Calculated properties

According to HSE, interstitial O in amorphous ZnSnO3 (mean over sites, Fermi level at the valence band's top, against O2 molecules) (remark: this method failed its lab check; a learned potential made the glass) has a defect formation energy (q = +1) of 0.06 eV, a defect formation energy (q = 0) of 1.13 eV, a defect formation energy (q = -1) of 3.52 eV and a defect formation energy (q = -2) of 4.98 eV. According to r²SCAN, the Tl(Zr) defect in amorphous O66.67Zr33.33 (site-mean value, εF = 0 at VBM, reference phases: thallium (hcp), zirconium (ω)) (remark: the same calculation in HSE06 failed its lab check; a learned potential made the glass) has a defect formation energy (q = 0) of 10.35 eV, a defect formation energy (q = -1) of 10.81 eV, a defect formation energy (q = -2) of 13.63 eV and a defect formation energy (q = -3) of 15.61 eV. At the r²SCAN level, the Cr(Al) defect in amorphous Al25Hf12.5O62.5 (site average, Fermi energy at the valence-band edge, relative to body-centred cubic chromium and face-centred cubic aluminum) (remark: the same calculation in HSE06 failed its lab check; a learned potential made the glass) shows a defect formation energy (q = +3) of 0.82 eV, a defect formation energy (q = +2) of 0.93 eV, a defect formation energy (q = +1) of 1.47 eV, a defect formation energy (q = 0) of 3.10 eV and a defect formation energy (q = -1) of 6.44 eV. At the r²SCAN level, the Pb(Hf) defect in amorphous Hf16.67O66.67Si16.67 (Δμ_Pb = 0 (fcc), Δμ_Hf = 0 (hcp), EF − E_VBM = 0, site average) (remark: the same calculation in HSE06 failed its lab check; a learned potential made the glass) shows a defect formation energy (q = +1) of 8.73 eV, a defect formation energy (q = 0) of 8.80 eV, a defect formation energy (q = -1) of 10.46 eV and a defect formation energy (q = -2) of 11.77 eV. At the r²SCAN level, the La(Si) defect in amorphous Si0.4286N0.5714 (average over sites, Fermi level at the valence band maximum, elemental references dhcp lanthanum and silicon) (remark: the same calculation in HSE06 failed its lab check in oxides; a learned potential made the glass) shows a defect formation energy (q = 0) of 3.01 eV and a defect formation energy (q = -1) of 3.33 eV. According to r²SCAN, the Si(Ge) defect in amorphous Ge33.33O66.67 (average over sites, EF = E_VBM, μ_Si and μ_Ge from the elemental phases) (remark: the same calculation in HSE06 failed its lab check; a learned potential made the glass; only 3 of 6 sites gave a value) has a defect formation energy (q = -1) of 0.65 eV.